First-principles data

At the r²SCAN level, the (010) surface of Ni3AgSn2Sb [Cm] (6.2 Å film) shows a mean distance to the nearest neighbour of 2.519 Å, a distance between the film's outermost nuclei of 4.469 Å and a shortest distance between two atoms of 2.443 Å.
According to r²SCAN, an As1 Sc1 Te1(010) slab [Pnma, #62] (9.7 Å thick film) has a mean distance to the nearest neighbour of 2.759 Å, a distance between the film's outermost nuclei of 8.095 Å and a shortest distance between two atoms of 2.496 Å.
At the r2SCAN+D3(BJ) level, a 2D form of Mo1 Re1 S4 [Pm, #6] (2 monolayers) shows a mean distance to the nearest neighbour of 2.371 Å, a height between the outermost atoms of 9.334 Å and a mean spacing of the layers of 6.133 Å.
According to GGA-PBEsol, the (110) surface of RbKAuAs [Ama2] (4.9 Å film) has a mean distance to the nearest neighbour of 2.851 Å, a distance between the film's outermost nuclei of 4.660 Å and a shortest distance between two atoms of 2.396 Å.
At the r²SCAN level, a Co1 Ru4 Ta2 Ti3(110) slab [P4mm, #99] (4.3 Å thick film) shows a mean distance to the nearest neighbour of 2.497 Å, a distance between the film's outermost nuclei of 2.228 Å and a shortest distance between two atoms of 2.345 Å.
At the r²SCAN level, a Li1 O6 Si2 Ti1(001) slab [C2/c, #15] (5.0 Å thick film) shows a mean distance to the nearest neighbour of 1.669 Å, a distance between the film's outermost nuclei of 4.051 Å and a shortest distance between two atoms of 1.559 Å.
According to GGA-PBEsol, a (11-20) film of FrLuS2 (about 8 Å thick (on the ordered crystal's own axes), with Rb for the outermost Fr) has a mean distance to the nearest neighbour of 2.779 Å, a height between the outermost atoms of 6.483 Å and a distance from a replaced site to the nearest atom of the rest of the film of 3.599 Å.
According to r²SCAN, a B1 Mg1(11-20) slab [R-3m, #166] (7.8 Å thick film) has a mean distance to the nearest neighbour of 2.041 Å, a distance between the film's outermost nuclei of 6.551 Å and a shortest distance between two atoms of 1.593 Å.
At the r²SCAN level, an As2 S1 Sc3(10-10) slab [P-3m1, #164] (16.3 Å thick film) shows a mean distance to the nearest neighbour of 2.623 Å, a distance between the film's outermost nuclei of 15.54 Å and a shortest distance between two atoms of 2.499 Å.
According to GGA-PBEsol, a (100) thin film of Pt3 Ti1 (around 8 angstroms thick, outermost platinum swapped out for palladium) has a mean distance to the nearest neighbour of 2.631 Å, a height between the outermost atoms of 5.815 Å and a distance from a replaced site to the nearest atom of the rest of the film of 2.670 Å.
At the GGA-PBEsol level, a (110) thin film of Hf2 Mn1 Rh1 (around 9 angstroms thick, outermost manganese swapped out for copper) shows a mean distance to the nearest neighbour of 2.682 Å, a height between the outermost atoms of 6.819 Å and a distance from a replaced site to the nearest atom of the rest of the film of 2.690 Å.
At the r²SCAN level, a niobium(III) oxide(001) slab [C2/c, #15] (9.2 Å thick film) shows a mean distance to the nearest neighbour of 2.007 Å, a distance between the film's outermost nuclei of 8.059 Å and a shortest distance between two atoms of 1.871 Å.
At the HSE level, the (100) surface of CsTiSeS2 [P-1] (21.5 Å film) shows a mean distance to the nearest neighbour of 2.540 Å, a distance between the film's outermost nuclei of 19.84 Å and a shortest distance between two atoms of 2.145 Å.
According to r²SCAN, the (0001) surface of MgCrO3 [R-3] (9.1 Å film) has a mean distance to the nearest neighbour of 1.893 Å, a distance between the film's outermost nuclei of 6.769 Å and a shortest distance between two atoms of 1.752 Å.
According to r²SCAN, the (100) surface of HfCuSiAs [P4/nmm] (3.6 Å film) has a mean distance to the nearest neighbour of 2.484 Å, a distance between the film's outermost nuclei of 2.971 Å and a shortest distance between two atoms of 2.414 Å.
According to GGA-PBEsol, an O6 Os1 Ru1 Sr1(11-20) slab [P312, #149] (10.5 Å thick film) has a mean distance to the nearest neighbour of 1.927 Å, a distance between the film's outermost nuclei of 10.31 Å and a shortest distance between two atoms of 1.709 Å.
At the r²SCAN level, an Au5 Ga1 Sr1(100) slab [I-4m2, #119] (3.6 Å thick film) shows a mean distance to the nearest neighbour of 2.792 Å, a distance between the film's outermost nuclei of 2.774 Å and a shortest distance between two atoms of 2.625 Å.
At the r²SCAN level, a Ge2 La1 Rh1 Zn1(100) slab [I-4m2, #119] (6.2 Å thick film) shows a mean distance to the nearest neighbour of 2.587 Å, a distance between the film's outermost nuclei of 4.750 Å and a shortest distance between two atoms of 2.415 Å.
According to GGA-PBEsol, the (11-20) surface of MnIr3 [P-6m2] (6.7 Å film) (remark: doubtful) has a mean distance to the nearest neighbour of 2.527 Å, a distance between the film's outermost nuclei of 5.464 Å and a shortest distance between two atoms of 2.482 Å.
According to r²SCAN, the (10-10) surface of Y3Zn2Ga [P-3m1] (8.6 Å film) has a mean distance to the nearest neighbour of 2.934 Å, a distance between the film's outermost nuclei of 6.932 Å and a shortest distance between two atoms of 2.925 Å.
At the r²SCAN level, the (001) surface of Rh4InSe8 [F-43m] (10.5 Å film) shows a mean distance to the nearest neighbour of 2.449 Å, a distance between the film's outermost nuclei of 8.380 Å and a shortest distance between two atoms of 2.351 Å.
At the HSE level, the (001) surface of Ba2Ag2S2Se [C2/m] (5.9 Å film) shows a mean distance to the nearest neighbour of 2.716 Å, a distance between the film's outermost nuclei of 3.504 Å and a shortest distance between two atoms of 2.530 Å.
According to r²SCAN, the (001) surface of Na2IrO4 [C2/m] (5.2 Å film) has a mean distance to the nearest neighbour of 2.014 Å, a distance between the film's outermost nuclei of 3.277 Å and a shortest distance between two atoms of 1.825 Å.
According to r²SCAN, a marcasite-type nickel diselenide(100) slab [Pnnm, #58] (4.8 Å thick film) has a mean distance to the nearest neighbour of 2.293 Å, a distance between the film's outermost nuclei of 4.291 Å and a shortest distance between two atoms of 2.292 Å.